First-principles data

| Crystal | Space group | System | Functional | Result |
|---|---|---|---|---|
| BaScCuSe3 | Cmcm | I substituting for Se (4-fold site), 1 in 18 | SOGGA11 | energy of substitution 1.64 eV |
| hexagonal YSi2 (10-11) | - | d_slab = 15.7 Å | DFT-LDA | electronic DOS in a window of about ±0.2 eV centered on the Fermi energy 0.525 states/eV per atom |